compound; symmetry; case; method; remark; compression modulus [GPa]; expt.
face-centered cubic palladium; -; -; SCAN; -; 198; bulk modulus 180.8 GPa (fcc)
CuAu-ordered GaInP₂; -; -; LDA; -; 79; -
Na-Zn compound Na₂Zn; I4/mcm; -; PBE; -; 14; -
Zr₂O₃S; Pmm2; -; SevenNet-0+D3(BJ) (machine-learned potential); doubtful: it relaxed to a cell whose proportions differ from the given one's by over 8%; 68; -
SnZrO₃ (tin zirconium oxide); Pm-3m; P = 5 GPa; r2SCAN; -; 191; -
Ti₃PtSi₄ (titanium platinum silicide); Pm; -; MACE-MPA-0 (machine-learned potential); -; 131; -
Y₂Sc₅N₇ (yttrium scandium nitride); R-3m; -; PET-MAD-S 1.6 (machine-learned potential); -; 174; -
GaIn2NAs2; I-4m2; -; PBE; -; 69; -
HfNb₃O₈ (hafnium niobium oxide); Immm; -; MACE-MPA-0 (machine-learned potential); -; 224; -
NaLaZr₂O₆ (sodium lanthanum zirconium oxide); P4/mmm; P = 12 GPa; revPBE+U; -; 199; -
ScIn₂N₃ (scandium indium nitride); P3m1; -; PET-OMAD-S (machine-learned potential); -; 135; -
Co₃Ni₅Si₈ (cobalt nickel silicide); Pm; -; GFN1-xTB (tight binding); -; 119; -
BiInSe2Te; R3m; -; PET-OMAD-S+D3(BJ) (machine-learned potential); -; 49; -
SrCaSn₂O₆ (strontium calcium tin oxide); P4/mmm; -; MACE-MPA-0 (machine-learned potential); -; 146; -
Ta-Ru-Co compound TaRu₂Co; P4/mmm; -; PBE; -; 267; -
Ti-W-Cu compound TiWCu₂; P4mm; -; EAM (force field); doubtful: it relaxed to a cell whose proportions differ from the given one's by over 8%; 158; -
Ca-Zr-Pt compound CaZrPt₄; F-43m; -; PET-OMat-S (machine-learned potential); -; 167; -
SnSi₄C₅; R3m; -; PET-OMat-S (machine-learned potential); -; 179; -
strontium disilicide; R-3m; -; LDA; -; 64; SrSi2 (SrSi2 type, P4332): bulk modulus 50.3 GPa
Rb₂TaCl₆ (rubidium tantalum chloride); Fm-3m; -; PBEsol; -; 14; -
Ag-Y compound Ag₂Y; Fd-3m; -; PET-OMat-S (machine-learned potential); -; 67; -
HfZrC2; P4/mmm; -; r2SCAN; -; 241; -
In3AlN4; R3m; on the lattice of In3GaN4; GFN1-xTB (tight binding); -; 80; -
fcc copper; -; -; PBE; -; 139; bulk modulus 140 GPa (293 K, soft)